DFT results

With transition-state theory on ωB97M-V//r2SCAN+rVV10, we obtain for the reaction [C2H3O2]* + Ru(cymene)(chd) → [C2H3O2]Ru(cymene)* + chd (Ru(cymene)(chd) = (1,3-cyclohexadiene)(p-cymene)ruthenium) at a full inhibitor layer of acetic acid (bound by AcOH + OH* → C2H3O2* + H2O; 3.4 per nm²), less one molecule per cell, on amorphous SiO2 film surface with an areal OH density of 4.1/nm² (10 Pa gas pressure, 1.45 nm² cell) (remark: not checked against measurements; from a constrained structure, not a true saddle; one patch of a glass that a learned potential made; the slab has a lower form; the true top may be higher; with estimated vibrations) a log10 k_fwd (k_fwd in s⁻¹, adsorbed reactant) at 250 °C of -20.8.